## ZrO2 in the tetragonal P42/nmc structure with Tb replacing 18.8% of the cations, charge-balanced by vacancies on 4.69% of the O sites, stress-free, one quasi-random Zr26Tb6O61 cell
r²SCAN+rVV10 results
remark: nearer to cubic than to tetragonal
average Bader charge per Tb atom: 2.22 e
average Bader charge per Zr atom: 2.69 e
average Bader charge per O atom: -1.36 e